Computed values

| crystal | space group | theory | remark | formation energy [eV per atom] |
|---|---|---|---|---|
| SnGa3Ca4Ba4 | No. 1 | DFT (PBEsol) | - | -0.35 |
| GaMg2Ge | No. 38 | DFT (PBEsol) | - | -0.18 |
| HgGeSb2 | No. 166 | hybrid DFT (HSE06) | - | 0.17 |
| ordered YSi0.25Ge0.75 | No. 8 | PET-OMat-S (machine-learned potential) | - | -0.88 |
| Zn2HgCd3Se6 | No. 8 | DFT (r2SCAN) | - | -0.69 |
| BiIn4 | No. 164 | r2SCAN+SOC | - | 0.06 |
| In2B3AsBi4 | No. 160 | MACE-MPA-0 (machine-learned potential) | - | 0.47 |
| InScSe2 | No. 160 | SevenNet-l3i5 (machine-learned potential) | - | -1.15 |
| AlPtMoTi | No. 47 | hybrid DFT (HSE06) | doubtful: it includes the strain energy of another functional's geometry | -0.72 |
| Nb3HfTiTaSi4 | No. 6 | DFT (PBEsol) | - | -0.80 |
| In2STe2 | No. 109 | hybrid DFT (HSE06) | - | -0.46 |
| YScZr | P3m1 | SevenNet-l3i5 (machine-learned potential) | - | 0.06 |
| La3Cs3S3Te2Se | No. 8 | PBEsol+D3(BJ) | - | -1.77 |
| MnRbSe2 | No. 119 | hybrid DFT (HSE06) | - | -0.89 |
| RhKF6 | No. 148 | r2SCAN+D3(BJ)-ATM | - | -2.04 |
| Ga2CuLiSe4 | No. 121 | r2SCAN+D3(BJ)-ATM | - | -0.79 |
| Pb2Sn4Se5Te | P3m1 | DFT-LDA | - | -0.40 |
| Sn2SrTe3 | No. 164 | DFT (PBEsol) | - | -0.73 |
| Sn3Ni2 | No. 164 | DFT (PBEsol) | - | -0.11 |
| V3Ti3C4Si2 | No. 156 | DFT-LDA | doubtful: it includes the strain energy of another functional's geometry | -0.75 |
| Sc2MgGeO6 | No. 148 | DFT (PBEsol) | - | -2.84 |
| ordered Hf0.5Ti0.5Se2 | No. 12 | r2SCAN+rVV10 | - | -1.41 |
| NiRh2InC | No. 123 | DFT (r2SCAN) | - | -0.16 |
| CaMgInZn3 | I4/mmm | rMS-RPBEl | - | -0.10 |